Task: estimate the HSE06+D3 result for GaAlTe2 in R3m.
Answer: V/N 28.9 Å3/atom

Task: estimate the DFT (PBEsol) result for Re4MoSi3 in I4/mcm.
Answer: density 14.21 g/cm3, signed distance to the hull of all other phases (positive above) 149 meV/atom and DOS at the Fermi level 0.73 per eV per atom

Task: estimate the r2SCAN+rVV10 result for Cd2SbAs in P21/c.
Answer: V/N 26.1 Å3/atom

Task: estimate the r2SCAN+rVV10 result for a (112)-oriented BeSiSb2 surface in I-42d (remark: may be polar).
Answer: surface energy 1.01 J/m²

Q: What does DFT (r2SCAN) give for ZrIBr in R3m?
A: The incompressibility is 22 GPa.

Task: estimate the DFT (r2SCAN) result for AlPtGe in F-43m.
Answer: total magnetic moment per atom 0.00 μ_B/atom

Q: What does DFT (r2SCAN) give for Ge3P4 in Pnma (temperature: 300)?
A: The maximum directional lattice thermal conductivity at 300 K from the Boltzmann transport equation with r2SCAN is 47.25 W m⁻¹ K⁻¹, the r2SCAN-BTE orientationally averaged lattice thermal conductivity at 300 K in the isotopically pure limit is 23.66 W m⁻¹ K⁻¹, the Γ_4ph/Γ_total of heat-carrying phonons at 300 K (r2SCAN, BTE) is 8.4 %, the phonon mean free path at 50% cumulative lattice thermal conductivity at 300 K (BTE, r2SCAN) is 128.2 nm, the lattice thermal conductivity along the a axis at 300 K from the Boltzmann transport equation with r2SCAN is 3.84 W m⁻¹ K⁻¹ and the BTE-calculated b-direction phonon thermal conductivity κph at 300 K in r2SCAN is 10.49 W m⁻¹ K⁻¹.

Task: estimate the DFT (r2SCAN) result for a (2-1-16)-oriented Al3ScO6 surface in R3.
Answer: surface energy 1.84 J/m²

Q: What does DFT (r2SCAN) give for Ca2Na5N in R-3m?
A: The theoretical band gap is 0.00 eV.

Q: What does Boltzmann equation in PET-MAD, on a structure that the potential relaxed and DFT didn't, with V's mass set to 92.9 give for VMg2LaN4 in P3_121 (temperature: 300, mass of: V, mass: 92.9)?
A: The relative coherence contribution to the lattice thermal conductivity at 300 K (BTE, machine-learned potential, mass of one element modified) is 20.54 %, the four-phonon scattering fraction for heat-carrying phonons at 300 K (BTE, MLIP, one element's mass changed) is 6.4 %, the phonon MFP at 50% κL accumulation at 300 K from the MLIP-based BTE with the atomic mass of one element modified is 14.3 nm, the κ_lat(300 K) along the a axis from the BTE with MLIP force constants and mass substitution on one element is 2.21 W m⁻¹ K⁻¹, the MLIP-based phonon thermal conductivity in the b direction at 300 K from Boltzmann transport theory with one element's mass artificially altered is 2.21 W m⁻¹ K⁻¹ and the c-axis κL at 300 K (MLIP, phonon BTE, one element's mass modified) is 2.52 W m⁻¹ K⁻¹.

Q: What does r2SCAN+U give for TiPt2O6 in Pbcn?
A: The V/N is 10.6 Å3/atom.

Q: What does Boltzmann equation in PET-MAD, on a structure that the potential relaxed and DFT didn't give for Mg2GeO4 in Pnma (temperature: 300)?
A: The average lattice thermal conductivity at 300 K from the Boltzmann transport equation with a machine-learned potential is 8.03 W m⁻¹ K⁻¹, the highest principal lattice thermal conductivity at 300 K from the Peierls–Boltzmann equation with a machine-learned force field is 10.47 W m⁻¹ K⁻¹, the smallest principal value of the MLIP-based BTE lattice thermal conductivity tensor at 300 K is 4.75 W m⁻¹ K⁻¹, the κL anisotropy (max/min) at 300 K from the phonon BTE with an ML potential is 2.21, the MLIP-BTE average κ_lat at 300 K with no isotope scattering is 8.20 W m⁻¹ K⁻¹ and the mean relative phonon linewidth at 300 K (BTE, machine-learning potential) is 1.64 %.